First-principles data

formula  system  functional  remark  result
heavily nitrogen-doped ZnSe (F-43m, 1.4×10²¹ dopant atoms/cm³ on 6.25% of the selenium sites)  periodically repeated neutral dopants, lattice constants fixed at the undoped r2SCAN values, no SOC  DFT-r2SCAN  not checked against measurements  free holes per dopant 1
Cd-doped InSb (F-43m, 9.0×10²⁰ cm⁻³, 6.25% of In sites substituted)  without spin-orbit coupling, r2SCAN+rVV10 cell size and shape kept as before doping, periodically spaced neutral dopants  DFT-r2SCAN  not checked against measurements  free holes per dopant 1
AlSb (F-43m) with C on 1.56% of the Sb sites (2.7×10²⁰ cm⁻³)  periodic array of neutral dopants, at the undoped r2SCAN+rVV10 lattice, no spin-orbit coupling  LAK on r²SCAN geometries  not checked against measurements  free holes per dopant 1
heavily zinc-doped BAs (F-43m, 1.1×10²¹ dopant atoms/cm³ on 3.12% of the boron sites)  periodically repeated neutral dopants, lattice constants fixed at the undoped r2SCAN values, no SOC  DFT-r2SCAN  not checked against measurements  free holes per dopant 1
2H-phase WSe2 (P63/mmc) with 1% Sb-for-Se substitution (dopant concentration 3.2×10²⁰ cm⁻³)  neutral dopants periodically arranged in the layered bulk, cell fixed to the undoped r2SCAN+rVV10 one, spin-orbit interaction omitted  TASK on r²SCAN+rVV10 geometries  not checked against measurements  free holes per dopant 1
heavily magnesium-doped BP (F-43m, 2.7×10²¹ dopant atoms/cm³ on 6.25% of the boron sites)  periodically repeated neutral dopants, lattice constants fixed at the undoped r2SCAN values, no SOC  TASK on r²SCAN geometries  not checked against measurements; one dopant per cell can't show mixed charge states  free holes per dopant 1
InAlP2 (P-4m2) with Mg on 6.25% of the In sites (6.8×10²⁰ cm⁻³)  ordered alloy, periodic array of neutral dopants, at the undoped r2SCAN lattice, no spin-orbit coupling  HSE06 on r²SCAN geometries  not checked against measurements  free holes per dopant 1; calculated EC − EV of the undoped host 2.267 eV
InAlP2 (space group P-4m2) in which Be replaces 3.12% of the Al atoms (3.4×10²⁰ cm⁻³)  ordered alloy phase, periodic dopants in the neutral charge state, undoped r2SCAN lattice vectors, spin-orbit effects omitted  DFT-r2SCAN  not checked against measurements  free holes per dopant 1